r2SCAN predicts that a (10-11) slab of Pd3S8 [R-3] has a r²SCAN adsorption energy of H of -0.39 eV, an adsorption energy of OOH calculated with the r²SCAN functional of 4.174 eV and a r2SCAN adsorption energy of H relative to that of OOH of -4.56 eV. r2SCAN predicts that a (001) slab of TiNiRh2 [P4/mmm] has a r²SCAN adsorption energy of H of -0.788 eV. r2SCAN predicts that a (10-11) slab of ScZrMnNi3 [R3m] has a r²SCAN adsorption energy of H of -1.066 eV, an adsorption energy of CO calculated with the r²SCAN functional of -2.92 eV and a r2SCAN adsorption energy of H relative to that of CO of 1.85 eV. r2SCAN predicts that Ta3In [Pm-3n] (slab: large) has a r²SCAN adsorption energy of H of -1.14 eV. r2SCAN predicts that a (001) slab of Nd2ThSi4 [Immm] has a r²SCAN adsorption energy of H of -0.454 eV. r2SCAN gives the (0001) surface of ScZr4Te8 [R-3m] a r²SCAN adsorption energy of H of -0.24 eV, a r²SCAN adsorption energy of N of -0.28 eV and an E_ads(H) − E_ads(N) (r2SCAN) of 0.041 eV. r2SCAN predicts that the (0001) surface of CdI2-type SiS2 [P-3m1] has a r²SCAN adsorption energy of H of 1.39 eV. r2SCAN gives a (100) slab of Cr3IrN [Pm-3m] a r²SCAN adsorption energy of H of -0.64 eV, an adsorption energy of CO calculated with the r²SCAN functional of -2.353 eV and a r2SCAN adsorption energy of H relative to that of CO of 1.71 eV. r2SCAN predicts that a (210) slab of CaNi10P6 [Pnma] has a r²SCAN adsorption energy of H of -0.691 eV. r2SCAN predicts that a (10-10) slab of HoTaN2 [P63/mmc] (slab: large) has a r²SCAN adsorption energy of H of -0.89 eV, a r²SCAN adsorption energy of N of -1.81 eV and an E_ads(H) − E_ads(N) (r2SCAN) of 0.92 eV. r2SCAN predicts that the (001) surface of HfVSi [P4/nmm] has a r²SCAN adsorption energy of H of -0.88 eV, an adsorption energy of OH calculated with the r²SCAN functional of -2.198 eV and a r2SCAN adsorption energy of H relative to that of OH of 1.32 eV. r2SCAN predicts that the (110) surface of zinc-blende GaBi [F-43m] has a r²SCAN adsorption energy of H of 0.59 eV. r2SCAN gives a (110) slab of PrNiGe2 [Cmcm] (slab: large) a r²SCAN adsorption energy of H of -0.279 eV. r2SCAN predicts that the (111) surface of MnPd7 [Fm-3m] has a r²SCAN adsorption energy of H of -0.68 eV, a r²SCAN adsorption energy of O of 0.72 eV and an E_ads(H) − E_ads(O) (r2SCAN) of -1.40 eV. r2SCAN gives a (201) slab of Th2Pt2Au [P4/mbm] (slab: large) a r²SCAN adsorption energy of H of -0.49 eV, an adsorption energy of CO calculated with the r²SCAN functional of -1.28 eV and a r2SCAN adsorption energy of H relative to that of CO of 0.79 eV. r2SCAN gives a (103) slab of UNi2Si2 [I4/mmm] a r²SCAN adsorption energy of H of -0.437 eV, an adsorption energy of CO calculated with the r²SCAN functional of -1.41 eV and a r2SCAN adsorption energy of H relative to that of CO of 0.97 eV.